Simulation summary

Within PBE, BiPbFeSr [I4/mmm, #139] is found to have a magnetic moment of 0.00 Bohr magnetons per atom.